{"compound": "clean (0001) face of Al2O3 in the alpha phase", "system": "F atom (bonded to Si, and to Al of the surface) of intact adsorbed SiF2, adsorbate coverage of 0.73 per nm²", "method": "r²SCAN+rVV10", "remark": "partly dissociated, with a bond stretched by over 18%; at best metastable, as a reacted form is lower", "d(F–Si) [Å]": 1.89, "bond length between adsorbate F and surface Al [Å]": 1.81, "vertical position with respect to the top non-H surface atom prior to adsorption [Å]": 2.1}
{"compound": "NH2- and H-passivated Si(100)-2×1 (one of each per dimer, NH2 lining one side of the row and H the other)", "system": "F atom (bonded to Si of the surface; one of 3 alike) of reacted NF3 (split into N (on Si) and 3 × F (on Si)), adsorbate coverage of 0.85 per nm²", "method": "r²SCAN+rVV10", "remark": "other products may be lower", "bond length between adsorbate F and surface Si [Å]": 1.62, "vertical position with respect to the top non-H surface atom prior to adsorption [Å]": 0.7}